Computed values

compound & symmetry & functional & result \\
\hline
NbP$_2$Ti & P-3m1 & r2SCAN meta-GGA & Bader volume averaged over Ti sites 9.7 Å^3; Bader volume averaged over Nb sites 13.5 Å^3; Bader volume averaged over P sites 20.4 Å^3 \\
Cs$_2$O$_{12}$Pu$_3$Sc & C2/m & r2SCAN+U & heat of formation -2.66 eV atom⁻¹ \\
Br$_6$MnSr$_2$ & P2$_1$/c & r2SCAN+U+rVV10 & Bader volume averaged over Sr sites 19.2 Å^3; Bader volume averaged over Mn sites 12.0 Å^3; Bader volume averaged over Br sites 35.8 Å^3 \\
CaCl$_5$CuRb$_2$ & Cmc2$_1$ & r2SCAN+rVV10 & atomic volume 27.3 Å³ per atom \\